r²SCAN+rVV10 run on CsAgMg2Te3 (Ama2, No. 40) finished: ρ = 4.49 g/cm³, cohesive energy of the solid = 3.03 eV atom⁻¹
DFT-r2SCAN run on Ba2TaMoO6 (R-3m, No. 166) finished: ρ = 7.79 g/cm³, cohesive energy of the solid = 6.44 eV atom⁻¹
DFT-r2SCAN run on SrEu(CO3)2 (Pmm2, No. 25) finished: ρ = 5.16 g/cm³, energy above the convex hull of competing phases = 90 meV per atom, cohesive energy of the solid = 5.96 eV atom⁻¹
r²SCAN+rVV10 run on Hf5Sn2Se12 (R-3m, No. 166) finished: ρ = 6.84 g/cm³, energy above the convex hull of competing phases = 28 meV per atom, cohesive energy of the solid = 5.12 eV atom⁻¹
DFT-r2SCAN run on NbMoSi4 (P6_422, No. 181) finished: ρ = 5.99 g/cm³, energy above the convex hull of competing phases = 28 meV per atom, cohesive energy of the solid = 5.60 eV atom⁻¹, density of states at the Fermi energy = 0.25 per eV per atom
DFT-r2SCAN run on UNiRuSi2 (P4/nmm, No. 129) finished: ρ = 9.54 g/cm³, cohesive energy of the solid = 5.89 eV atom⁻¹, density of states at the Fermi energy = 0.568 per eV per atom
r²SCAN+U run on Ba2VF6 (I4/mmm, No. 139) finished: ρ = 5.24 g/cm³, energy above the convex hull of competing phases = 12 meV per atom
r²SCAN+rVV10 run on MnNi2P2 (Fmmm, No. 69) finished: ρ = 6.17 g/cm³, cohesive energy of the solid = 4.54 eV atom⁻¹, density of states at the Fermi energy = 0.339 per eV per atom
DFT-r2SCAN run on LiRh2Ge2 (P4/mbm, No. 127) finished: ρ = 8.16 g/cm³, energy above the convex hull of competing phases = 57 meV per atom, cohesive energy of the solid = 4.57 eV atom⁻¹, density of states at the Fermi energy = 0.25 per eV per atom
DFT-r2SCAN run on CaAlO(BO3) (P-6, No. 174) finished: ρ = 3.20 g/cm³, energy above the convex hull of competing phases = 65 meV per atom, cohesive energy of the solid = 6.41 eV atom⁻¹
r²SCAN+U run on Li3MnCl6 (C2/m, No. 12) finished: ρ = 2.36 g/cm³, energy above the convex hull of competing phases = 50 meV per atom
r²SCAN+rVV10 run on Zr6N6I3Cl5 (P1, No. 1) finished: ρ = 4.41 g/cm³, energy above the convex hull of competing phases = 31 meV per atom, cohesive energy of the solid = 5.65 eV atom⁻¹
DFT-r2SCAN run on Cd2SnBi3 (C2/m, No. 12) finished: ρ = 7.17 g/cm³, energy above the convex hull of competing phases = 73 meV per atom, cohesive energy of the solid = 1.97 eV atom⁻¹, density of states at the Fermi energy = 0.23 per eV per atom
DFT-r2SCAN run on RbAg2VS4 (I-42m, No. 121) finished: ρ = 4.14 g/cm³, cohesive energy of the solid = 3.65 eV atom⁻¹
r²SCAN+rVV10 run on Na2PtBr6 (P-31m, No. 162) finished: ρ = 4.48 g/cm³, cohesive energy of the solid = 2.89 eV atom⁻¹
DFT-PBE run on BaB4O7 (C2, No. 5) finished: ρ = 4.44 g/cm³, cohesive energy of the solid = 6.64 eV atom⁻¹; vs experiment: BaB4O7 (monoclinic, P21/c): density 3.57 g/cm³ (single crystal)
DFT-r2SCAN run on Na2ZnSe2 (Ibam, No. 72) finished: ρ = 3.79 g/cm³, energy above the convex hull of competing phases = 6 meV per atom, cohesive energy of the solid = 2.85 eV atom⁻¹
DFT-r2SCAN run on CsTa(AsO4)2 (C2/m, No. 12) finished: ρ = 4.56 g/cm³, energy above the convex hull of competing phases = -35 meV per atom, cohesive energy of the solid = 5.11 eV atom⁻¹
DFT-PBE run on K2B3O4F(BF4)2 (P1, No. 1) finished: ρ = 2.02 g/cm³, energy above the convex hull of competing phases = 13 meV per atom, cohesive energy of the solid = 5.57 eV atom⁻¹
DFT-PBE run on K3CuGe4 (P-4m2, No. 115) finished: ρ = 3.17 g/cm³, energy above the convex hull of competing phases = 45 meV per atom, cohesive energy of the solid = 2.79 eV atom⁻¹
DFT-r2SCAN run on Pd4Sn7Bi (R3m) finished: ρ = 8.75 g/cm³, energy above the convex hull of competing phases = 28 meV per atom, cohesive energy of the solid = 3.77 eV atom⁻¹, density of states at the Fermi energy = 0.35 per eV per atom
DFT-PBE run on Y3Ni3Sb2Te (Imm2) finished: ρ = 6.99 g/cm³, energy above the convex hull of competing phases = 73 meV per atom, cohesive energy of the solid = 4.71 eV atom⁻¹, density of states at the Fermi energy = 0.34 per eV per atom
DFT-r2SCAN run on Gd2PdPt3Ge4 (P-4m2, No. 115) finished: ρ = 11.60 g/cm³, energy above the convex hull of competing phases = -1 meV per atom, cohesive energy of the solid = 5.39 eV atom⁻¹, density of states at the Fermi energy = 0.47 per eV per atom
r²SCAN+rVV10 run on CaCr2O6 (C2/c, No. 15) finished: ρ = 4.00 g/cm³, energy above the convex hull of competing phases = 189 meV per atom, cohesive energy of the solid = 5.25 eV atom⁻¹
r²SCAN+U run on BaFe4O7 (P-31c, No. 163) finished: ρ = 4.91 g/cm³, energy above the convex hull of competing phases = -15 meV per atom
DFT-r2SCAN run on Y6Co6Ni16Al (Fm-3m, No. 225) finished: ρ = 7.52 g/cm³, energy above the convex hull of competing phases = 26 meV per atom, cohesive energy of the solid = 4.81 eV atom⁻¹, density of states at the Fermi energy = 0.47 per eV per atom
DFT-PBE run on PdPt3 (I4/mmm, No. 139) finished: ρ = 18.51 g/cm³, energy above the convex hull of competing phases = -3 meV per atom, cohesive energy of the solid = 5.10 eV atom⁻¹, density of states at the Fermi energy = 2.17 per eV per atom
DFT-r2SCAN run on CeNi3Al6 (P6/mmm, No. 191) finished: ρ = 5.26 g/cm³, energy above the convex hull of competing phases = 172 meV per atom, cohesive energy of the solid = 4.41 eV atom⁻¹, density of states at the Fermi energy = 0.44 per eV per atom
DFT-r2SCAN run on LiRu4B4 (P4_2/n, No. 86), no spin finished: ρ = 7.14 g/cm³, cohesive energy of the solid = 5.97 eV atom⁻¹, density of states at the Fermi energy = 0.66 per eV per atom
DFT-r2SCAN run on MnNiSb (P6_3/mmc, No. 194) finished: ρ = 8.38 g/cm³, energy above the convex hull of competing phases = 270 meV per atom, cohesive energy of the solid = 3.59 eV atom⁻¹, density of states at the Fermi energy = 0.61 per eV per atom; vs experiment: MnNiSb (C1_b half-Heusler, F-43m): density 7530 kg/m³
DFT-r2SCAN run on Rb2FeCrS4 (Fddd) finished: ρ = 3.09 g/cm³, energy above the convex hull of competing phases = 6 meV per atom, cohesive energy of the solid = 3.81 eV atom⁻¹
DFT-PBE run on AgBaYS3 (Cmcm, No. 63) finished: ρ = 4.84 g/cm³, energy above the convex hull of competing phases = 1 meV per atom, cohesive energy of the solid = 4.63 eV atom⁻¹